Calculated properties

[DFT-r2SCAN] Hf2ZrGe2 (space group P4/mbm): mass per unit volume = 10.38 g/cm^3, mean distance to the closest neighbouring atom = 2.708 Å, a = 7.165 Å, unit-cell edge length c = 3.700 Å, avg. NN distance at the Zr site (4 neighbors) = 2.813 Å
[DFT-r2SCAN] Sn2Cd3S2Se3 (space group R3m): mass per unit volume = 6.164 g/cm^3, mean distance to the closest neighbouring atom = 2.841 Å, a = 4.056 Å, unit-cell edge length c = 49.67 Å, avg. NN distance at the Cd site (6 neighbors) = 2.818 Å